First-principles data

[DFT-PBEsol] O2Ti(B), [001], [010] shear strain component = +0.75%: E(ε) − E(0) = 0.122 meV atom⁻¹, tangential stress = 0.441 GPa
[EAM (force field)] gamma-CuTi (#129), under biaxial strain of +3% in the (110) plane: E(ε) − E(0) = 15.99 meV atom⁻¹, avg. in-plane stress (+ = tension) = 5.272 GPa
[DFT-r2SCAN] tetragonal HfN2STi (#107), under biaxial strain of +1% in the (001) plane: E(ε) − E(0) = 2.445 meV atom⁻¹, avg. in-plane stress (+ = tension) = 2.142 GPa
[r²SCAN+D3(BJ)] monoclinic AlGa2Te3 (#12), -2.4% axial strain in the [010] direction: E(ε) − E(0) = 3.902 meV atom⁻¹, uniaxial normal stress (compression negative) = -1.725 GPa